crystal  space group  functional  remark  result
Cs₂TlSbBr₆  No. 14  r²SCAN+rVV10  -  shortest Sb–Br bond length 2.80 Å; shortest Tl–Br bond length 3.15 Å; shortest Cs–Br bond length 3.61 Å
TiNi₁₄Zn  No. 123  r²SCAN  -  net magnetic moment μ 0.48 μ_B/atom
HfPd4In3  I4/mmm  r²SCAN  -  unscreened intraband plasma energy 4.87 eV; lowest of the three principal unscreened plasma energies 2.51 eV; lowest plasmon energy 12.73 eV; Q_LSP (−ε′/ε″) at 633 nm 0.28; solar energy absorption of an opaque layer 41 %; fraction of daylight transmitted by a 10-nm-thick film 28 %
Sc₂Ni₃Si  No. 166  r²SCAN  metallic, and in good metals electrons carry most of the heat  bulk modulus divided by modulus of rigidity 1.81; P-wave velocity VP 6.75 km/s; transverse elastic wave velocity vt 3.81 km/s; Debye-averaged speed of sound 4.23 km/s; Debye temperature θD 528 K; minimal lattice thermal conductivity (k_min) 1.4 W/(m·K)